r2SCAN gives a (11-20)-oriented surface of CuSiAsS (R3m, rhombohedral) (film 9.4 angstroms in thickness) a calculated electronic band gap of 0.45 eV.

r2SCAN gives Br substituting for S (site 2 of 3) in wurtzite-stannite Cu2CdGeS4 (Pmn21) (1 in 16) a lattice constant a of 7.709 Å, a lattice parameter b of 6.561 Å, a cell length c of 6.413 Å, an average nearest-neighbor distance at the 4-coordinate dopant site of 2.661 Å and a ΔV/V (per-atom volumes) of 2.429 %.

PBEsol predicts that ThNa2P2 (P-3m1, trigonal) (remark: without LO-TO splitting) has a top zone-centre optical mode of 259 cm^-1.

SG4 predicts that a silicon-on-gallium substitution in Ga2Pd5YLa (P4/mmm, tetragonal) (site fraction 1/8) has a near-Fermi-level density of states (DOS, window half-width ≈ 0.4 eV) of 0.488 states/eV per atom.

PBEsol gives a (110)-oriented surface of tantalum(III) nitride (I41md, tetragonal) (film 5.1 angstroms in thickness) a γ_surf of 3.31 J m-2.

r2SCAN predicts that a neutral Li interstitial in GdH3 (P-3c1) (24-atom cell, Gd-rich) (remark: doubtful: it includes the strain energy of another functional's geometry) has a formation enthalpy of 0.68 eV.

r²SCAN-L predicts that a 2D sheet of ZrP2O6F2 (P-3m1, trigonal) (1 monolayer) has an electron affinity χ of 3.44 eV.

PET-OMAD-S (machine-learned potential) predicts that a neutral titanium-on-palladium antisite in AlPdTi (P63/mmc, hexagonal) (36-atom cell, μi = μi(pure element)) has a formation enthalpy of 1.63 eV.

PBEsol predicts that Be substituting for Si (site 3 of 3) in 6H-SiC (P63mc) (1 in 24) has a substitution energy E_sub of 3.71 eV.

PBEsol gives Co3FeSc2 (P63/mmc, hexagonal) an elastic stiffness c13 of 93.62 GPa, an elastic stiffness c33 of 250.3 GPa, an elastic stiffness c44 of 48.80 GPa, a largest atomic spin magnetic moment of 1.982 μB, a Poisson's ratio from the Hill-averaged bulk and shear moduli of 0.328 and a longitudinal sound speed in the polycrystalline material of 5.691 km s⁻¹.

r²SCAN+D3(BJ) predicts that Hf3S5Te (R3, rhombohedral) has an orientationally averaged effective hole mass (harmonic average) of 0.380 m_e.

WC gives a hafnium-on-yttrium substitution in yttrium pentaphosphide (P21/m, monoclinic) (site fraction 1/6) (remark: doubtful: it includes the strain energy of another functional's geometry) a substitution energy E_sub of 1.06 eV.

PBEsol gives a (100)-oriented surface of PdTa (P4/nmm, tetragonal) (film 8.2 angstroms in thickness) an electron work function of 4.17 eV.

r²SCAN+D3(BJ)-ATM predicts that the (110) surface of TiV2 (I4/mmm) (8.6 Å film) has an electron work function of 4.71 eV.

HSE06 predicts that a (110)-oriented surface of rock-salt americium monophosphide (film 10.0 angstroms in thickness) (remark: doubtful: it includes the strain energy of another functional's geometry) has a γ_surf of 0.76 J m-2.

LDA gives a (001)-oriented surface of Ni2Nb (Cmcm, orthorhombic) (film 11.0 angstroms in thickness) an electron work function of 4.58 eV.